Within r²SCAN+rVV10, triclinic F3 Sn1 (P1̄, no. 2) is found to have an energy of formation of -2.60 eV/atom.

Within DFT-r2SCAN, MgAl2 (Fd-3m) is found to have a unscreened plasma energy of free electrons of 8.18 eV, a lowest plasmon of 14.17 eV, a plasmonic quality −ε1/ε2 at 633 nm of 1.3, a sunlight absorbed by an opaque piece of 15 %, a daylight through a 10 nm film of 10 % and a mean interband ε2 from 800 to 2500 nm of 69.